Calculated properties

hexagonal 2H-WSe2 (P63/mmc) with W sites 4.17% occupied by Fe (6.7×10²⁰ dopants/cm³) (layered bulk, periodic neutral impurities, cell held at the host r2SCAN+rVV10 lattice, point group -6m2 at the dopant, SOC neglected) was studied in TASK on r²SCAN+rVV10 geometries (remark: not checked against measurements; another form is close in energy, and other methods may prefer it; the valence band edge is ill-defined), where its first moment of the lowest minority-spin Fe d conduction-band level above the VBM equals 1.62 eV, its onset of the lowest minority-spin Fe d-derived states in the conduction band above the VBM equals 1.39 eV, its lowest minority-spin Fe d CB resonance, upper edge above Ev equals 1.77 eV, its occupancy of the lowest Fe d level in the conduction band, minority spin equals 0.0 % and its fraction on Fe of the lowest Fe d level in the minority-spin conduction band equals 53 %.